Simulation summary

At the PET-MAD-S 1.6 (machine-learned potential) level, TaTiNb$_5$Pd (space group Immm) shows an atomic volume of 17.4 Å^3/atom. At the HSE06 level, CrRu2MgZn (space group Pmmn) (+1.5% biaxial strain in the (100) plane) shows an atomic volume of 14.3 Å^3/atom. According to OFR2, Zr2TiWN4 (space group C2/m) (remark: doubtful: it includes the strain energy of another functional's geometry) has a ΔH$_f$ of -1.51 eV atom⁻¹. According to DD-r²SCANH, CsCl-type CsBr (space group Pm-3m) (-2.4% biaxial strain in the (110) plane) has a calculated band gap of 7.15 eV. In the lab, unstrained CsBr (CsCl type, Pm-3m) shows a band gap of 7.3 eV (mostly low-temperature values). At the r²SCAN level, Hf3Ti2In3 (space group Immm) shows an elastic-constant Debye temperature T$_D$ of 277.7 K. According to r²SCAN+D3(BJ)-ATM, C$_4$H$_{10}$N$_2$O$_4$ (space group Pccn) ((010)-plane biaxial strain: -1%) (remark: doubtful) has a hole effective mass m$_h$* harmonically averaged over directions of 6.603 m_e. At the PBEsol+DMFT level, TaTiCoIn (space group P4mm) shows a largest long-lived d-shell local moment in the paramagnetic state of 0.435 Bohr magnetons, a largest instantaneous d-shell magnetic moment of 1.655 Bohr magnetons and a QP mass enhancement of 1.502. According to HISS+SOC, ordered LaCuAl$_{0.5}$Ga$_{2.5}$ (space group Amm2) (+2.4% [001] uniaxial strain) has a calculated band gap of 0.00 eV. According to r²SCAN, Ti3TaCo4 (space group P4/mmm) (remark: doubtful: it includes the strain energy of another functional's geometry) has a ΔH$_f$ of -0.21 eV atom⁻¹. At the PET-OMat-S (machine-learned potential) level, Ti$_2$TaCo (space group I4/mmm) shows a lowest optical phonon frequency at Γ (imaginary shown as negative) of 90.11 cm⁻¹. At the LDA level, CuAlS$_2$ (space group P4$_2$/m) (remark: doubtful: it includes the strain energy of another functional's geometry) shows a ΔH$_f$ of -0.68 eV atom⁻¹. At the r²SCAN level, CaIrO$_3$ (space group P6$_3$22) ((0001)-plane biaxial strain: +0.5%) shows an a of 5.508 Å, a lattice parameter c of 5.178 Å, a density of 6.842 g cm⁻³, an average nearest-neighbor distance of 2.094 Å, a distance from calcium to the closest atom in its first coordination shell of 2.375 Å and a longest Ca bond length in the first coordination shell of 2.375 Å. According to PBEsol, W4IrRhAl6 (space group P-3m1) has an atomic volume of 14.3 Å^3/atom. According to rev-vdW-DF2, Al$_6$TeSe$_2$S$_3$ (space group P3m1) has a ΔH$_f$ of -0.77 eV atom⁻¹. At the revTPSS level, Ba$_2$SrFeO$_6$ (space group Fm$\bar{3}$m) shows a magnetic moment of 0.40 μB/atom. At the r²SCAN level, Zr$_2$SiC (space group P6$_3$/mmc) (at the lattice parameters of Nb$_2$SiC) shows a calculated band gap of 0.00 eV. At the PBEsol+D3(BJ) level, SrAg$_3$Al$_2$ (space group P6/mmm) shows a ΔH$_f$ of -0.24 eV atom⁻¹. At the r²SCAN level, SrCu2SiS4 (space group P-42c) (at 1.5 GPa) shows a hole effective mass m$_h$* harmonically averaged over directions of 1.499 m_e. According to r²SCAN, Ba3SrMg2Si4O14 (space group Cm) (+3% uniaxial strain along [010]) has an E(ε) − E(0) of 5.154 meV per atom and a uniaxial stress σ (positive in tension) of 3.927 GPa. According to PBEsol, InB$_2$As$_3$ (space group P6$_3$mc) has a calculated band gap of 0.00 eV. At the r²SCAN level, Sc$_2$SbSe (space group Pmmn) shows an incompressibility of 75 GPa. At the TPSS level, WO3 (space group P4/nmm) (+2.25% shear strain between [001] and [100]) shows an E(ε) − E(0) of 1.336 meV per atom and a shearing stress (τ) of 1.335 GPa. According to LDA, C$_6$H$_4$ClBi$_3$ (space group P$\bar{1}$) (remark: doubtful: it includes the strain energy of another functional's geometry) has a ΔH$_f$ of 0.62 eV atom⁻¹. According to r²SCAN+D3(BJ), HgSe (space group Pnma) has a hole effective mass m$_h$* harmonically averaged over directions of 0.634 m_e. In experiments on HgSe (zinc blende, F-43m), the hole mass is 0.78 m_e (single value).